First-principles data

cubic Mg$_{6}$Bi$_{2}$PN (No. 225) was studied in r²SCAN+rVV10, where its net magnetization equals 0.00 μ_B/atom. Within DFT-r2SCAN, MgPtAu4 (P-6) is found to have a net magnetization of 0.00 μ_B/atom. cubic Be$_{2}$N (No. 225) was studied in DFT-PBE, where its net magnetization equals 0.00 μ_B/atom. Within DFT-r2SCAN, NiPtAl2 (P4/mmm) is found to have a net magnetization of 0.00 μ_B/atom.